{"formula": "amorphous InGaZnO4 of low density (5.53 g/cm³)", "case": "O atom (bonded to 1 Ga and 3 Zn; 3.28 Å from the defect) at an O vacancy (charge +2; the missing O was bonded to 2 In and 1 Ga; nearest metals In at 2.1 Å, In at 2.5 Å, Ga at 2.6 Å, Ga at 3.2 Å and Zn at 3.6 Å)", "xc": "r2SCAN meta-GGA", "remark": "such values missed their lab check; a learned potential made the glass; includes a lasting rearrangement of the glass", "¹⁷O quadrupolar coupling constant C_Q [MHz]": -2.58, "EFG asymmetry parameter η": 0.55}